First-principles data

PBE gives a neutral Ge vacancy (site 1 of 4) in CGe$_{4}$Si$_{4}$Sn [Cm, #8] (30-atom cell) a mean outward shift of the defect site's first shell of neighbours of -0.390 Å and a largest shift of a host atom of 0.635 Å.
PET-OMat-S (machine-learned potential) gives As$_{2}$CoKMn [I-4m2, #119] a lowest optical phonon at the zone centre (negative if imaginary) of 98.56 cm⁻¹.
r2SCAN predicts that a (111)-oriented surface of C [Fd-3m, #227] (4.1 Å film, hydrogen-capped) has a calculated smallest direct gap of 3.478 eV. In the lab, bulk C (diamond, Fd-3m) shows a smallest direct gap of 7.4 eV (298 K).
LDA gives Cd$_{4}$O$_{3}$S [Pm-3m, #221] (remark: doubtful: it includes the strain energy of another functional's geometry) an energy of mixing from CdO and CdS in the Fm-3m structure of 150.0 meV/atom.
PBE gives a (11-20)-oriented surface of Ag$_{2}$CuIn [P3m1, #156] (4.5 Å film) (remark: doubtful: it includes the strain energy of another functional's geometry) a surface energy of 0.62 J/m².
LDA predicts that the (11-20) surface of CoNi [R-3m] (6.1 Å film) (remark: doubtful) has a spin polarisation near the Fermi level of -75.08 %.
PBEsol gives O$_{7}$PSc$_{3}$ [R3m, #160] (remark: doubtful: it includes the strain energy of another functional's geometry) a formation energy of -3.23 eV per atom.
PBE gives a (010)-oriented surface of CoNiSi$_{2}$ [Pmc2$_{1}$, #26] (5.7 Å film) (remark: doubtful: it includes the strain energy of another functional's geometry) a surface energy of 3.13 J/m².
rVV10 gives a two-dimensional crystal of Bi$_{2}$GeTe$_{4}$ [R-3m, #166] (2 layers) an electron affinity of 4.45 eV.
r2SCAN predicts that a neutral Zr vacancy in C$_{2}$TaZr [R-3m, #166] (28-atom cell, from the pure elements) has a formation energy of 6.10 eV.
PET-OMat-S (machine-learned potential) gives Pb$_{4}$PtRh [I422, #97] a bulk modulus of 75 GPa.
r2SCAN+SOC gives a (100)-oriented surface of α-ThSi2-type LaSi$_{2}$ (10.7 Å film) a density of states within about 0.2 eV of the Fermi level of 0.489 states/eV per atom.